Simulation summary

crystal; space group; system; theory; remark; result; expt.
silver lithium sulfide (AgLiS); Cmcm; (100) surface plane, slab thickness = 6.8 Å; PBE+D3; doubtful: it includes the strain energy of another functional's geometry; γ_surf 0.58 J/m²; -
Sr₂H₂BrCl; P4mm; -; DFT-PBE; -; average volume per atom 21.3 Å³/atom; -
anatase titanium dioxide; -; -; DFT (LDA); -; formation energy per atom -3.46 eV/atom; formation enthalpy = -3.247 eV/atom (anatase, 298 K)
Al₅BN₆; P-62m; -; r2SCAN+rVV10; doubtful: the cell and its end members may not have kept one structure; excess enthalpy over a mechanical mixture of P-6m2 BN and P-6m2 AlN 135.4 meV per atom; -
Sr₂PbO₄ (strontium orthoplumbate); Pbam; Vac(Sr)⁰, supercell size: 28 atoms, reference: pure elements; DFT-PBEsol; -; energy of formation 8.74 eV; -
vanadium chromium silicide (VCr₅Si₂); P-4m2; -; SevenNet-0 (machine-learned potential); -; "Hill-averaged shear modulus GH 55.58 GPa; isotropic Young's modulus in the Voigt–Reuss–Hill (VRH) scheme 153.6 GPa; highest zone-center phonon frequency of the computed cell 306.3 1/cm; excess enthalpy over a mechanical mixture of Pm-3n V₃Si and Pm-3n Cr₃Si -26.36 meV per atom; ν_VRH 0.382; polycrystalline longitudinal elastic wave velocity vl 6.697 km s⁻¹"; -
Ba2N; R-3m; (11-20) surface, 9.9 Å film; DFT-PBEsol; -; density of states within about 0.2 eV of the Fermi energy 0.449 states/eV per atom; -
AgBiAsI; R3m; neutral As vacancy, 28-atom cell; DFT-PBE; -; "average outward breathing displacement of the defect's nearest neighbours -0.603 Å; maximum host-atom displacement Δr_max 1.021 Å"; -
chalcopyrite AgGaS2; I-42d; (110) surface, 6.1 Å film; DFT-PBE; -; ionization potential 6.00 eV; -
scheelite-type silver perrhenate; -; -; DFT-r2SCAN; -; highest zone-center phonon frequency of the computed cell 958.3 1/cm; -
SnGeSi₁₄; P-42m; Geᵢ⁰, 32-site supercell; DFT-PBEsol; -; maximum host-atom displacement Δr_max 0.175 Å; -
zirconium tungsten carbide (ZrWC₂); P-6m2; (11-20) surface plane, slab thickness = 9.1 Å; optB88-vdW; -; work function Φ 3.66 eV; -